Computed values

SnSi9 [R3m] was studied in DFT-PBE, where its enthalpy of formation equals 0.07 eV per atom.
Within DFT-PBE, ZrSn2 [Fddd] is found to have an average volume per atom of 23.1 Å3/atom.